[isotropic Eliashberg theory in r2SCAN] CuSe2 (space group Pa-3): superconducting temperature by isotropic Eliashberg theory = 2.0 K [measured: superconducting temperature = 2.4 K (pyrite, synthesized under high pressure)]
[isotropic Eliashberg theory in r2SCAN] Al2Ti4ON (space group P-3m1, trigonal): superconducting temperature by isotropic Eliashberg theory = 1.3 K
[isotropic Eliashberg theory in r2SCAN] Zn2Zr4O (space group C2/m, monoclinic): superconducting temperature by isotropic Eliashberg theory = 6.3 K
[isotropic Eliashberg theory in r2SCAN] CaRhIn4 (space group Pmma): superconducting temperature by isotropic Eliashberg theory = 0.0 K
[isotropic Eliashberg theory in r2SCAN] Tb2SeS (space group I4_1/amd, tetragonal): superconducting temperature by isotropic Eliashberg theory = 4.6 K
[Eliashberg theory (on r2SCAN's linear response, with PBEsol's spin-orbit correction)] Os4Sc3Pa (space group Im-3m, cubic), spin-orbit: if heavy: superconducting temperature by isotropic Eliashberg theory = 0.0 K, superconducting temperature by anisotropic Eliashberg theory in r2SCAN, with any correction for spin-orbit coupling = 0.0 K, electron-phonon coupling λ = 0.24, logarithmic mean energy of the phonons that couple in r2SCAN, with any correction for spin-orbit coupling = 14.9 meV, Sommerfeld coefficient γ in r2SCAN, with any correction for spin-orbit coupling = 10.47 mJ/(mol K²), product of λ and the phonons' mean square energy in r2SCAN, with any correction for spin-orbit coupling = 82 meV²
[isotropic Eliashberg theory in PBEsol] SnTi3N2 (space group P6_3/mmc, hexagonal): superconducting temperature by isotropic Eliashberg theory = 15.2 K
[isotropic Eliashberg theory in r2SCAN] Pr2Ni2In (space group P4/mbm): superconducting temperature by isotropic Eliashberg theory = 1.0 K
[isotropic Eliashberg theory in r2SCAN] TiScGe4 (space group Amm2, orthorhombic): superconducting temperature by isotropic Eliashberg theory = 0.0 K
[isotropic Eliashberg theory in r2SCAN] In4Zr3Li (space group P4/mmm, tetragonal): superconducting temperature by isotropic Eliashberg theory = 0.0 K
[isotropic Eliashberg theory in r2SCAN] D019 AlTi3: superconducting temperature by isotropic Eliashberg theory = 0.0 K
[isotropic Eliashberg theory in r2SCAN] Al2Ti (space group I4_1/amd, tetragonal): superconducting temperature by isotropic Eliashberg theory = 0.0 K